Calculated properties

Compound; Case; Functional; Remark; Result
β-Ga2O3; Te_O center, +1 charge state, spin-1/2, at the O site with 3 Ga neighbors at an average distance of 1.91 Å, near-Cs symmetry; PBEsol on HSE06 geometries; this charge is never the stable one; "net unpaired spin on all gallium atoms combined 0.08 electrons; net unpaired spin on all oxygen atoms combined 0.44 electrons; net unpaired spin on all tellurium atoms combined 0.48 electrons"
rock-salt MgO; H_i-Ga_Mg pair, q = +1, S = 1/2, near-C4v symmetry; PBEsol on HSE06 geometries; this charge is never the stable one; "net unpaired spin on all gallium atoms combined 0.19 electrons; net unpaired spin on all hydrogen atoms combined 0.23 electrons; net unpaired spin on all magnesium atoms combined 0.06 electrons; net unpaired spin on all oxygen atoms combined 0.52 electrons"
cubic GaP; H_i-N_P pair, 0 charge state, S = 1/2, near-C3v symmetry; DD-PBE0 on HSE06 geometries; -; "net unpaired spin on all gallium atoms combined 0.46 electrons; net unpaired spin on all hydrogen atoms combined 0.20 electrons; net unpaired spin on all nitrogen atoms combined 0.08 electrons; net unpaired spin on all phosphorus atoms combined 0.26 electrons"